MoInO$_4$F (C2/m), As$_{\mathrm{O}}$ (site 3 of 3), 1 in 16 by r2SCAN+rVV10 → total spin moment per cell 1 μ_B, largest local spin magnetic moment μ$_{spin}$ 0.409 μ_B
GaNi$_2$S$_3$ (Cc), neutral S$_{\mathrm{Ni}}$ (site 1 of 2), 36-atom cell, from the pure elements by rMS-RPBEl (remark: doubtful: it includes the strain energy of another functional's geometry) → defect formation energy 1.92 eV
In$_2$Ti$_3$, (10$\bar{1}$1)-oriented film, about 8 Å thick ({411} on the underlying cubic axes), with Tl for the outermost In by optB86b-vdW → near-Fermi-level density of states (DOS, window half-width ≈ 0.2 eV) 1.309 states/eV per atom, spin polarization around the Fermi energy -14.93 %, largest local spin magnetic moment μ$_{spin}$ 0.810 μ_B
Hg$_2$CdS$_3$ (C2), Bi$_{\mathrm{Hg}}$, 1 in 8 by vdW-DF-C09 (remark: doubtful: it includes the strain energy of another functional's geometry) → substitution energy 0.17 eV